Computed values

(100) NaCl-type indium monophosphide surface by r²SCAN → work function φ 4.7 eV [experimental value: InP (F-43m): work function 4.65 eV ((100) face, cleaned and annealed surface, UV photoemission)]
BiTa3O9 (space group P21/m) by HSE → formation energy per atom -2.6 eV atom⁻¹